Formula, Case, Functional, Remark, Result
amorphous SiO₂ with 4.1 OH per 100 Å² of surface, "Co(CO)3(NO) adsorbed on a full inhibitor layer of (dimethylamino)trimethylsilane (bound by SiMe3(NMe2) + H* → SiC3H9* + C2H7N; 2.8 per nm²), less one molecule per cell,, 1.45 nm² cell, gas at 10 Pa", transition-state theory on optB88-vdW//r2SCAN+rVV10, not checked against measurements; one patch of a glass that a learned potential made; the slab has a lower form; with estimated vibrations, "log10 of the equilibrium fractional coverage by the intact molecule, ignoring reactions (250 °C) -6.6"
clean (100) surface of TiN, "Mo(CO)6 adsorbed on a full inhibitor layer of octylphosphonic acid (bound by OctPO3H2 → PC8H18O3* + ½ H2; 5.0 per nm²), 1.78 nm² cell", r2SCAN+rVV10, not checked against measurements, molecular adsorption energy (negative if bound) -0.55 eV
amorphous HfO2 with 6.7 OH per nm², "(cyclopentadienyl)tris(dimethylamido)hafnium adsorbed on a full inhibitor layer of 1-hexyne (bound by BuCCH + OH* → C6H9* + H2O; 5.0 per nm²), 1.19 nm² cell, gas at 10 Pa", transition-state theory on r2SCAN+rVV10, not checked against measurements; one patch of a glass that a learned potential made; with estimated vibrations, "log10 of the equilibrium fractional coverage by the intact molecule, ignoring reactions (250 °C) -8.3"
pristine Ru(0001), "reaction 2 PC8H18O3* → P2C16H34O5* + H2O* at a full inhibitor layer of octylphosphonic acid (bound by OctPO3H2 → PC8H18O3* + ½ H2; 5.7 per nm²), 1.57 nm² cell", transition-state theory on optB88-vdW//r2SCAN+rVV10, r2SCAN+rVV10 missed its lab check on layers' densities and losses; the reference surface relaxed to a lower form; with estimated vibrations, "Arrhenius activation energy of the forward reaction (250 °C) 1.70 eV; log10 of the rate constant of the forward reaction in s⁻¹ (250 °C) -2.7; log10 of the forward rate per site in s⁻¹, ignoring the reverse reaction (250 °C) -2.7"
"W(110)-(2×1)-O (0.5 ML, threefold hollow sites)", "reaction Ru(tmm)(CO)3 → Ru(CO)3* + tmm* (Ru(tmm)(CO)3 = tricarbonyl(trimethylenemethane)ruthenium), 1.13 nm² cell", rev-vdW-DF2//r2SCAN+rVV10, r2SCAN+rVV10 missed its lab check on barriers; a structure isn't fully relaxed; the saddle covers only part of the step; the saddle may be that of another motion, transition-state energy (relative to the separated reactants) 0.22 eV
pristine Cu(111), "reaction HfCl4 → HfCl3* + Cl* at a full inhibitor layer of 1,3-diisopropylimidazol-2-ylidene (bound by IiPr → IiPr*; 1.3 per nm²), less one molecule per cell,, 1.48 nm² cell, gas at 10 Pa", transition-state theory on rev-vdW-DF2//r2SCAN+rVV10, "not checked against measurements; the product can fall back, so it assumes a further step that takes 1 s; with estimated vibrations", "log10 of the net rate per site in s⁻¹, ignoring competing reactions (150 °C) -1.3; log10 of the net rate per site in s⁻¹, ignoring competing reactions (250 °C) -3.2; log10 of the net rate per site in s⁻¹, ignoring competing reactions (350 °C) -4.6"
"Mo(110)-(2×1)-O (0.5 ML, threefold hollow sites)", "reaction C4H9S* → C4H9* + S* at a full inhibitor layer of butanethiol (bound by BuSH → C4H9S* + ½ H2; 5.0 per nm²), 1.82 nm² cell", transition-state theory on rev-vdW-DF2//r2SCAN+rVV10, "r2SCAN+rVV10 missed its lab check on layers' densities and losses; the loss may only thin the layer; the product can fall back, so it assumes a further step that takes 1 s; the products may lie far above their lowest places; with estimated vibrations", "log10 of the net rate per site in s⁻¹, ignoring competing reactions (150 °C) -4.1; log10 of the net rate per site in s⁻¹, ignoring competing reactions (250 °C) -3.4; log10 of the net rate per site in s⁻¹, ignoring competing reactions (350 °C) -2.9; log10 of the net rate per site in s⁻¹, ignoring competing reactions (450 °C) -2.6"